CsSbSe2 (P21/c)
functional: r2SCAN+rVV10
E_f: -0.8 eV per atom

BaTi5O11 (P21/c), (011) surface
functional: r²SCAN
E_surf: 0.9 J m⁻²

(101)-oriented L10 MnPd surface (P4/mmm)
functional: learned potential, on a structure that it relaxed and DFT didn't
E_ads(H) from an ML potential on its own relaxed geometry without DFT relaxation: -0.31 eV

ZnIn₂GeN₄ (Pc)
functional: r²SCAN
E_f: -0.2 eV per atom

(061)-oriented YGe₂ surface (Cmmm)
functional: GGA-PBEsol
work function Φ: 4.3 eV

BaZnP₂O₇ (P1̄)
functional: r²SCAN
net spin moment: 0.0 μB/atom

Sr₃Co₂O₆ (C2/c)
functional: r2SCAN+U (on a learned potential's structures, which DFT didn't relax again where its forces were small, with any size correction from that potential's own relaxations)
remark: here with no correction for the supercell's size
migration barrier E_m for 3D O diffusion by the vacancy mechanism: 1.47 eV

Mn₂Co₄GaGe (R3̄m)
functional: r²SCAN
E_f: -0.3 eV per atom

(011̄5)-oriented Mg₂IrCu₃ surface (R3̄m)
functional: GGA-PBEsol
E_surf: 1.7 J m⁻²

Zr₈N₇ (C2/m), Be interstitial
functional: r²SCAN
binding energy of a single interstitial Be atom: -1.56 eV
relaxation volume of one Be interstitial: 7.3 Å^3
change in total magnetization of the cell upon insertion of one Be atom: 0.00 μB

NdNiGa (Pnma)
functional: r²SCAN
volumetric mass density: 7.99 g/cc
formation energy with respect to competing phases: -8 meV atom⁻¹
DOS at the Fermi level: 0.63 per eV per atom

(110)-oriented Zr₃Ge surface (P4₂/n)
functional: the study of adsorption in HSE06 (starting from r2SCAN's structures)
energy of oxygen adsorption with the Heyd–Scuseria–Ernzerhof (HSE06) functional: -2.497 eV

ordered Ga₀.₂₅Al₁.₇₅O₃ (R3̄), Zn interstitial
functional: the study of a defect (r2SCAN, against HSE06's band edges)
defect formation energy (DFE) with E_F at the center of the band gap, under defect-favoring growth conditions: 4.77 eV
ΔE_f of the interstitial (E_F at mid-gap, μ of the pure element): 4.39 eV

(101̄2)-oriented BaGa(BO₃)F₂ surface (P6₃/m)
functional: r2SCAN+rVV10
E_surf: 1.0 J m⁻²

AgIn5S8 (Pmma)
functional: r²SCAN
volumetric mass density: 4.82 g/cc
formation energy with respect to competing phases: -22 meV atom⁻¹
cohesive energy of the solid: 3.47 eV per atom
experiment: Ag0.5In2.5S4 (alloy, spinel, Fd-3m): density = 4.92 g/cm³ (X-ray density)

As3Se4 (R-3m)
functional: r2SCAN+rVV10
E_f: 0.0 eV per atom